Computed values

| Crystal | Space group | Case | Method | Remark | log₁₀ D (D in m²/s) at 100 °C | log₁₀ D (D in m²/s) at 400 °C | log₁₀ D (D in m²/s) at 800 °C | Diffusion activation energy Q (from the slope of the Arrhenius plot at 400 °C) [eV] | Base-10 logarithm of the Arrhenius prefactor for diffusion in m²/s at 400 °C |
|---|---|---|---|---|---|---|---|---|---|
| tetragonal Ti2N | No. 136 | P diffusing interstitially, P replacing N at rest, the N atom expelled, slowest in-plane direction of (001) | r²SCAN+rVV10 + harmonic transition-state theory on rescaled r²SCAN geometries and vibrations | not checked against measurements; the lowest interstitial has a host atom off its site, which may take a high barrier to reach; in the undisturbed crystal it would dissolve less, bind to vacancies more strongly and perhaps move faster; one saddle of the network is mostly a move of host atoms, with an assumed prefactor; a lower path may have been missed; reaching this path from the most stable site may cost more | -45.5 | -28.2 | -20.2 | 2.86 | -6.8 |